Within PBE0-D3(BJ)//ωB97X-D3(BJ), the electron-attachment-induced fragmentation of vapor-phase AlFCl into AlCl⁻ and neutral F (remark: not checked against measurements) is found to have a 0 K thermochemical threshold energy of 4.33 eV.